[r²SCAN] Rb2NbSeCl5 (space group I4mm), at 2 GPa: lattice constant a = 6.941 Å, lattice constant c = 9.942 Å, density = 3.605 g/cm³, mean distance to the nearest neighbour = 2.643 Å, shortest distance from Cl to its first shell of neighbours = 2.407 Å, longest distance from Cl to its first shell of neighbours = 2.586 Å